{"formula": "the reaction CH3CCH* → CH2CCH* + H* on Mo(111)", "xc": "rev-vdW-DF2", "remark": "not checked against measurements", "reaction energy with each species adsorbed separately [eV]": -0.36}